DFT results

WN [Pm-3m], bound Cl–vacancy pair, with the vacancy on the W site, by PBEsol on rescaled r2SCAN geometries (remark: not checked against measurements; the lowest interstitial has a host atom off its site, which may take a high barrier to reach; in the undisturbed crystal it would dissolve less, bind to vacancies much more strongly and perhaps move faster) → log10 of the vacancies per host atom needed to trap half of the Cl (100 °C) -55.6, log10 of the vacancies per host atom needed to trap half of the Cl (400 °C) -31.0, log10 of the vacancies per host atom needed to trap half of the Cl (800 °C) -19.5
WSi2 [I4/mmm], bound Cl–vacancy pair, with the vacancy on the W site, by RPBE on rescaled r2SCAN geometries (remark: not checked against measurements) → log10 of the vacancies per host atom needed to trap half of the Cl (100 °C) -74.9, log10 of the vacancies per host atom needed to trap half of the Cl (400 °C) -41.7, log10 of the vacancies per host atom needed to trap half of the Cl (800 °C) -26.4
IrO2 [P42/mnm], bound Cl–vacancy pair, with the vacancy on the O site, by PBEsol on rescaled r2SCAN geometries (remark: not checked against measurements) → log10 of the vacancies per host atom needed to trap half of the Cl (100 °C) -86.2, log10 of the vacancies per host atom needed to trap half of the Cl (400 °C) -47.5, log10 of the vacancies per host atom needed to trap half of the Cl (800 °C) -29.6
HfB2 [P6/mmm], bound Cl–vacancy pair, with the vacancy on the B site, by PBEsol on rescaled r2SCAN geometries (remark: not checked against measurements) → log10 of the vacancies per host atom needed to trap half of the Cl (100 °C) -86.2, log10 of the vacancies per host atom needed to trap half of the Cl (400 °C) -48.1, log10 of the vacancies per host atom needed to trap half of the Cl (800 °C) -30.4